Fe10OF19 in Amm2; r²SCAN+U; site moments (O): 0.12 μB
BiFeCr2O8 in C2/m; r²SCAN+U; site moments (Fe): 3.96 μB; site moments (Cr): -1.72 μB
NiPt8Ga2 in C2/m; r2SCAN; site moments (Ni): 0.92 μB
Cu2Pd6Fe in C2/m; r2SCAN; site moments (Fe): 3.54 μB; site moments (Cu): 0.05 μB